Simulation summary

cubic ZrO2(110) on a CdTe(110) substrate / r2SCAN+rVV10 / separation work 0.696 J/m² / minimum atom–atom distance between film and substrate 2.12 Å / dipole potential step across the interface -1.41 eV
TaON(100) on a ferroelectric orthorhombic HfO2(100) substrate / r2SCAN+rVV10 / separation work 2.84 J/m² / minimum atom–atom distance between film and substrate 1.94 Å / dipole potential step across the interface 0.258 eV
CdF2(110) on a CuBSe2(101) substrate, fit 2 / r2SCAN+rVV10 / separation work 0.768 J/m² / minimum atom–atom distance between film and substrate 1.96 Å / dipole potential step across the interface -0.358 eV
WC(11-20) on a Ni3Ge(111) substrate / r2SCAN+rVV10 / separation work 4.21 J/m² / minimum atom–atom distance between film and substrate 1.94 Å / contact potential across the interface -0.327 eV
NaBr(110) on a TiNiSn(110) substrate, fit 2 / r2SCAN+rVV10 / separation work 1.11 J/m² / minimum atom–atom distance between film and substrate 2.54 Å / dipole potential step across the interface -1.88 eV
CdCl2(0001) on an orthorhombic BaTiO3(100) substrate / r2SCAN+rVV10 / separation work 0.282 J/m² / minimum atom–atom distance between film and substrate 3.03 Å / dipole potential step across the interface -0.366 eV
MgAl2O4(111) on a CaNb2O4(010) substrate / r2SCAN+rVV10 / separation work 2.94 J/m² / minimum atom–atom distance between film and substrate 1.87 Å / dipole potential step across the interface -0.113 eV
InGaZnO4(11-20) on a TiO2(101) [P42/mnm] substrate / r2SCAN+rVV10 / separation work 1.17 J/m² / minimum atom–atom distance between film and substrate 1.76 Å / dipole potential step across the interface -0.661 eV
CaSe(100) on an InP(100) substrate / r2SCAN+rVV10 / separation work 0.871 J/m² / minimum atom–atom distance between film and substrate 2.95 Å / dipole potential step across the interface -1.03 eV
MoSi2(001) on a GaF3(01-12) substrate / r2SCAN+rVV10 (remark: this method failed a lab check: work of separation) / separation work 0.933 J/m²
Pm-3m Ca3PN(110) on Aea2 Si2CN4(100) / r2SCAN+rVV10 / separation work 2.13 J/m² / minimum atom–atom distance between film and substrate 1.68 Å / dipole potential step across the interface -2.34 eV
Pd(100) on a Ti2C(100) substrate / r2SCAN+rVV10 / separation work 4.20 J/m² / minimum atom–atom distance between film and substrate 2.12 Å / contact potential across the interface 1.34 eV